First-principles data

Q: What does r2SCAN on HSE06 geometries give for a Zn-on-In antisite (Zn_In) in Ga1 In1 O4 Zn1 (P2/m, #10) (Ga and Zn ordered in rows, charge +1, spin 1, on the In site with 6 O at a mean 2.19 Å, about Cs symmetry, nucleus: In with 6 O at 2.14 to 2.22 Å, 2.19 Å from the atom with the most spin, mean of 2 alike) (remark: the isotropic part lacks core polarization)?
A: The isotropic hyperfine coupling constant a_iso for ¹¹⁵In is -69.5 MHz and the anisotropic ¹¹⁵In hyperfine interaction constant b (A∥ = a + 2b) is -0.66 MHz.

Task: estimate the PBEsol on HSE06 geometries result for interstitial N (N_i) in bixbyite In2O3 (Ia-3, #206) (charge +1, spin 1, about C1 symmetry, nucleus: In with 6 O at 2.07 to 2.25 Å, 2.94 Å from the atom with the most spin) (remark: the isotropic part lacks core polarization).
Answer: isotropic hyperfine coupling constant a_iso for ¹¹⁵In 42.2 MHz and anisotropic ¹¹⁵In hyperfine interaction constant b (A∥ = a + 2b) 6.31 MHz